First-principles data

Calculations on YbAu3 [Pmmn] with r2SCAN meta-GGA yield a reflectance (450 nm) of 52 %, a reflectance (550 nm) of 69 %, a reflectance (633 nm) of 70 % and a reflectance (650 nm) of 70 %.